When Pd-site Lu in CoO2Pd delafossite (1 in 7) is calculated with GGA-PBEsol, the substitution energy is -3.73 eV.
We ran GGA-PBEsol on Ca substituting for Mg in Mg2TiIn3S8 [R-3m] (1 in 4) and found that its substitution energy is -0.83 eV.
We ran rVV10 on S-site C (site 2 of 3) in HfS3 [P21/m] (1 in 24) and found that its substitution energy is 3.94 eV.
When Nb-site Sn in NbOSc3 [R-3m] (1 in 7) is calculated with GGA-PBEsol, the substitution energy is -3.15 eV.